Computed values

Formula & Space group & Method & Total magnetic moment per atom [μB/atom] \\
\hline
Hf3O3N2 & Cmcm & r2SCAN+rVV10 & 0.00 \\